First-principles data

## ordered In₀.₅Al₀.₂₅Ga₀.₂₅Se [P1, #1], +1.6% (010) biaxial strain
GGA-PBEsol results
atomic volume: 26.2 Å^3/atom